Computed values

We ran r2SCAN+rVV10 on rescaled r2SCAN geometries on the bound I–vacancy pair, with the vacancy on the Al site, in IrAl [Pm-3m] (I next to 8 Ir and 6 Al, including the vacancy's formation, I taken from I2 gas, removed Al referred to the pure element) (remark: not checked against measurements; the real crystal is probably full of vacancies, unlike this ideal one) and found that its solution energy without ZPE correction is 8.47 eV and its ΔE_sol (with r2SCAN ZPE correction) is 8.49 eV.

We ran DFT (r2SCAN) on a Zn atom (bonded to 5 O; to 4 O without the defect; 2.65 Å from the defect) at interstitial H (charge -1; as a hydroxyl; nearest metals In at 2.3 Å, In at 2.5 Å, Zn at 2.5 Å, Zn at 2.6 Å and Zn at 2.7 Å) in a-InGaZnO (In:Ga:Zn = 2:1:3) (remark: not checked against measurements; a learned potential made the glass; metals trap two of the electrons, and in HSE06 such forms are almost never as stable as charge +1; without the cell's charged background, about 0.2 eV higher per unit of positive charge; with the core hole its sign may differ) and found that its Zn 1s binding energy shift in the initial-state approximation, relative to the Zn mean in the pristine film is -0.62 eV and its Zn 1s BE shift (initial state only, same atom, defective minus pristine) is -0.16 eV.

We ran binary-encounter-Bethe (BEB) theory on G0W0 levels//ωB97X-D3(BJ) on gaseous Hf(OH)3 (name: trihydroxohafnium) (remark: not checked against measurements) and found that its total electron impact ionisation cross-section at 8 eV is 0.377 Å², its total electron impact ionisation cross-section at 10 eV is 0.813 Å², its total electron impact ionisation cross-section at 12 eV is 1.21 Å², its total electron impact ionisation cross-section at 15 eV is 2.68 Å², its total electron impact ionisation cross-section at 20 eV is 4.95 Å² and its total electron impact ionisation cross-section at 30 eV is 7.98 Å².

We ran r2SCAN+rVV10 with spin–orbit coupling on Si_S in free-standing monolayer 1T-ZrS2 (remark: a shallow level, mostly set by the cell's size; depends on the cell's size; such values missed their lab check) and found that its trap level E_t − E_v (2+/+) is 1.00 eV, its trap depth E_c − E_t (2+/+) is 0.49 eV and its CTL (+2/+1) w.r.t. vacuum is -5.76 eV.

We ran DFT (r2SCAN) on a Ga atom (bonded to 4 O; 3.26 Å from the defect) at an O vacancy with two H 2.1 and 4.1 Å away (charge +2; as one H on metal and a hydroxyl; the missing O was bonded to 1 In and 2 Ga; the metals nearest to the vacant site are Ga at 2.4 Å, In at 2.5 Å, Ga at 2.6 Å, In at 3.2 Å and In at 3.3 Å) in amorphous In-Ga-Zn oxide (In:Ga:Zn = 3:2:1) (remark: such values missed their lab check; a learned potential made the glass) and found that its NQCC C_Q for Ga-71 is -16.0 MHz and its electric field gradient asymmetry parameter is 0.57.

We ran PW6B95-D3(BJ)//ωB97X-D3(BJ) on the gas-phase addition of N2H4 to MoO2(acac)2 giving MoO(NH2NH)(acac)2(OH) (acac: acetylacetonate) (remark: not checked against measurements; part of the path wasn't followed, so the barrier may be higher) and found that its Δ‡H at 298 K (singlet PES, referenced to separated reactants) is 106.4 kJ mol⁻¹.

When an O atom (bonded to 1 Ga and 2 Zn; 3.96 Å from the defect) at an O vacancy holding one H (charge -1; as H on metal; the missing O was bonded to 3 Ga; nearest metals Ga at 1.6 Å, Ga at 1.7 Å, Ga at 2.1 Å, Ga at 3.2 Å and Ga at 3.6 Å) in amorphous Ga-Zn mixed oxide with a molar Ga-to-Zn ratio of 5:1 is calculated with LAK on r2SCAN geometries (remark: such values missed their lab check; a learned potential made the glass; metals trap two of the electrons), the nuclear quadrupole coupling constant C_Q of ¹⁷O is 4.53 MHz.

When the etch step (*Ge)(*GeH)(*Si)Si(OH) + H2O(g) + H2O(g) → (*Ge)(*Si)Si(OH)2 + *GeH2 + H2O(g) (H2O breaking the Si-Ge dimer bond, with a second H2O as the proton's relay) on Si0.5Ge0.5(100)-(2×1), with one H on each dimer atom (at the Si that starts bonded to O at 1.66, Si at 2.36, Ge at 2.40 and Ge at 2.46 Å, whose 2.46 Å bond breaks, 1.22 nm² cell) is calculated with HSE06-D3(BJ)//r2SCAN+rVV10 with a ωB97M-V cluster correction (remark: r2SCAN+rVV10 missed its lab check on barriers; one random arrangement of the alloy; the saddle may be that of another motion), the E_act (adsorbed reactants → TS) is 1.00 eV, the transition-state energy minus the sum of the isolated reactant energies is 0.16 eV and the reverse barrier height measured from the adsorbed product state is 1.47 eV.

When solid Co(C17H23)2 (C17H23 has SMILES CC(C)(C)c1c[c-](C(C)(C)C)c2ccccc12) (molecular crystal, space group P21/c, 4 formula units per primitive cell) is calculated with r2SCAN-D4//rev-vdW-DF2 (remark: the same calculation in rev-vdW-DF2 missed its lab check on differences between like compounds), the electronic sublimation energy (no vibrational corrections) is 138.0 kJ mol⁻¹, the ΔH_subl at 298 K (est., static energy less 2RT) is 133.0 kJ mol⁻¹ and the D4 London dispersion contribution to the sublimation energy (no vibrations) is 102.4 kJ mol⁻¹.

When zinc and germanium co-doped zinc blende GaN, 25 at.% Zn and 25 at.% Ge on the cation sublattice (stress-free, one quasi-random Ga24Zn12Ge12N48 cell) is calculated with r2SCAN+rVV10 (remark: not checked against measurements), the lattice constant a is 4.496 angstrom.

When an ordered monolayer of the thiol C12H26S (R-SH → RS* + ½ H2, R = dodecyl) on bare Co(0001) (5.44 molecules per nm², 2 per cell) is calculated with optB88-vdW on rev-vdW-DF2 geometries (remark: not checked against measurements; noisy by about 0.05 eV), the work function of the bare surface is 5.24 eV.

When CN* on CsCl-structured RuSi(110), Ru/Si-terminated, precovered with 14.4 Si nm⁻² (0.97 nm² cell) is calculated with rev-vdW-DF2 (remark: the surface itself rearranges; an adsorbed state may be short-lived), the net Bader charge of the adsorbate is -0.85 e, the adsorption-induced work function change is 1.22 eV and the maximum harmonic vibrational wavenumber of the adsorbate is 2166 cm⁻¹.